Simulation summary

At the ensemble Monte Carlo (on r2SCAN's valleys corrected by HSE06) level, ordered CuBSe₁.₅S₀.₅ (C2) shows an electron drift velocity at 100 kV/cm of 1.14 10⁷ cm/s.

At the Monte Carlo on r2SCAN's valleys level, InBa₂HO₃ (P4/nmm) (bands: r2scan, direction: fastest, kelvin: 300, field: 100, length: 50) shows an electron drift velocity at 100 kV/cm of 0.40 10⁷ cm/s, a mean electron energy ⟨E⟩ (F = 100 kV/cm) of 0.042 eV, an average electron velocity over the first 50 nm at 100 kV/cm of 0.39 10⁷ cm/s and a MC-simulated electron mobility μn along the applied field of 45 cm² V⁻¹ s⁻¹.

At the ensemble Monte Carlo (on r2SCAN's valleys corrected by HSE06) level, 1T-HfS2 (P-3m1) (bands: hse06, direction: fastest, kelvin: 300, field: 100, length: 50) shows an electron drift velocity at 100 kV/cm of 0.44 10⁷ cm/s, a mean electron energy ⟨E⟩ (F = 100 kV/cm) of 0.047 eV, an average electron velocity over the first 50 nm at 100 kV/cm of 0.43 10⁷ cm/s and a MC-simulated electron mobility μn along the applied field of 53 cm² V⁻¹ s⁻¹.

According to ensemble Monte Carlo (on r2SCAN's valleys corrected by HSE06), tetragonal SiS₂ has an electron drift velocity at 100 kV/cm of 1.10 10⁷ cm/s.

At the ensemble Monte Carlo (on r2SCAN's valleys corrected by HSE06) level, LiBeP (P63mc) shows an electron drift velocity at 100 kV/cm of 1.09 10⁷ cm/s.

At the ensemble Monte Carlo (on r2SCAN's valleys corrected by HSE06) level, InLiP (P6₃/mmc) (remark: with couplings borrowed from higher states) shows an electron drift velocity at 100 kV/cm of 0.55 10⁷ cm/s.

At the ensemble Monte Carlo (on r2SCAN's valleys corrected by HSE06) level, Li₂GeSe₃ (Amm2) (remark: with couplings borrowed from higher states) shows an electron drift velocity at 100 kV/cm of 1.15 10⁷ cm/s.

According to ensemble Monte Carlo (on r2SCAN's valleys corrected by HSE06), BeSiSe3 (Cc) (bands: hse06, direction: fastest, kelvin: 300, field: 100, length: 50) (remark: with couplings borrowed from higher states) has an electron drift velocity at 100 kV/cm of 1.45 10⁷ cm/s, a mean electron energy ⟨E⟩ (F = 100 kV/cm) of 0.072 eV, an average electron velocity over the first 50 nm at 100 kV/cm of 1.39 10⁷ cm/s and a MC-simulated electron mobility μn along the applied field of 280 cm² V⁻¹ s⁻¹.